DFT results

* H_i at the Si3N4/Al0.25Ga0.75N interface for both polarities of Al0.25Ga0.75N, 1.7 Å into the amorphous Si3N4 from interface 1, the metal face, (0001), of Al0.25Ga0.75N against Si3N4, bonded to 1 N at charge +1, bonded to 1 Ga at charge -1: DFT-r2SCAN (remark: one site in one model; shallow levels aren't counted; the defect moves or rebonds away from this site) charge state with minimum formation energy at the Al0.25Ga0.75N VBM 1 e, stable charge state at the CBM of Al0.25Ga0.75N -1 e
* an O vacancy near the interface of Al2O3 on Al0.25Ga0.75N(0001), 3.6 Å into the amorphous Al2O3 from interface 1, the Ga face, (0001), of Al0.25Ga0.75N against Al2O3, at a site bonded to 3 Al: HISS (remark: one site in one model; shallow levels aren't counted; includes a wider rearrangement of the stack; a lower structure may be missing) charge state with minimum formation energy at the Al0.25Ga0.75N VBM 2 e, stable charge state at the CBM of Al0.25Ga0.75N 0.00 e
* Ga dangling bond (backed by three N) with added H near the interface of SiO2 on the polar faces of Al0.25Ga0.75N, 0.5 Å into the Al0.25Ga0.75N from interface 1, the metal face, (0001), of Al0.25Ga0.75N against SiO2: DFT-r2SCAN (remark: one site in one model; shallow levels aren't counted; a lower structure may be missing; the passivant doesn't stay bonded at the defect; the defect moves or rebonds away from this site) charge state with minimum formation energy at the Al0.25Ga0.75N VBM 2 e, stable charge state at the CBM of Al0.25Ga0.75N 0.00 e